Calculated properties

Within HSE, a Si vacancy with added 2 H near the interface of HfO2/SiO2 on Si(001) (3.0 Å into the Si from interface 1, the upper (001) face of Si against SiO2) (remark: one site in one model; not checked against measurements) is found to have an E_b relative to 2 free H atoms (positive if bound), at fixed charge q = -2 of 5.54 eV and an energy to remove 2 H atoms to the free-atom limit, Fermi level at the bottom of the Si conduction band of 5.85 eV.

Within HSE, V_O + 2 H near the a-ZrO2/a-SiO2 interface (1.2 Å into the amorphous ZrO2 from interface 1) (remark: one site in one model; the defect moves or rebonds away from this site; a lower structure may be missing; not checked against measurements) is found to have an E_b relative to 2 free H atoms (positive if bound), at fixed charge q = +2 of 3.94 eV.

an O vacancy with added 2 H near the interface of monoclinic HfO2(001) on amorphous SiO2 (2.0 Å into the amorphous SiO2 from interface 1) was studied in HISS (remark: one site in one model; the passivant doesn't stay bonded at the defect; not checked against measurements), where its binding energy (positive if bound) relative to 2 free H atoms (Fermi level at the VBM of monoclinic HfO2) equals 10.80 eV.